Calculated properties

CS2V2 [P-3m1, no. 164] by r2SCAN => B_0 57 GPa
MnNb2Pd [I4/mmm, no. 139], double counting: fixed, bands: r2scan, kelvin: 600 by r2SCAN+DMFT at 600 K with a fixed double counting => spectral weight on magnetic ions normalised to the total at the poorer edge of the DMFT energy gap, assigned 0 if there is no gap or a broad band sets it 0.00 %
Bi2Se3Sn3 [Pm-3m, no. 221], (211) surface plane by r2SCAN+rVV10 (remark: perhaps lowered by a distortion) => surface formation energy 0.34 J m⁻²
CuLi2O2 [Immm, no. 71], start: r²SCAN by spin-polarised G0W0 from r2SCAN => G0W0 quasiparticle energy of the lowest unoccupied d level measured from E_C (r2SCAN start) 0.00 eV